Computed values

When the Ga_Si defect (site 2 of 3) in β′-Mg9Si5 (1/10 substitution) is calculated with AM05, the electronic DOS in a window of about ±0.4 eV centered on the Fermi energy is 0.216 states/eV per atom.